{"formula": "Ir(111), with a quarter layer of O in fcc hollows (2×2)", "case": "surface Ir atom (bonded to 12 Ir; 3.4 Å below the surface's top heavy atom; one of 16 alike)", "xc": "r2SCAN on r2SCAN+rVV10 geometries", "Bader charge of Ir (ground state) [e]": 0.06, "Bader charge of Ir (with the core hole, counting its charge) [e]": -0.11, "range of the initial-state Ir 4f7/2 shifts over the like atoms (highest less lowest) [eV]": 0.17}